Simulation summary

| compound | symmetry | case | functional | result |
|---|---|---|---|---|
| In2Al5P3Bi4 | R3m | with the lattice vectors of In2Al5P3Sb4 | DFT (r2SCAN) | mean distance to the nearest neighbour 2.531 Å; mean distance from the Bi site to its 4 nearest neighbours 2.687 Å |
| Ta4Pt5Pd | P4/mmm | on the lattice of V4Pt5Pd | DFT (r2SCAN) | mean distance to the nearest neighbour 2.696 Å; mean distance from the Ta site to its 12 nearest neighbours 2.723 Å |
| ordered Sr1.5Ca2.5NiS6 | R32 | -2.4% biaxial (11-20) strain at constant perpendicular cell length | DFT (r2SCAN) | mean distance to the nearest neighbour 2.521 Å; shortest distance from Ca to its first shell of neighbours 2.701 Å; longest distance from Ca to its first shell of neighbours 3.615 Å |
| Pt3CuZn4 | Cmcm | - | DFT (r2SCAN) | mean distance to the nearest neighbour 2.640 Å; lattice constant a 5.601 Å; lattice constant b 14.18 Å; lattice constant c 5.600 Å; mean distance from the Pt site to its first shell of neighbours 2.734 Å |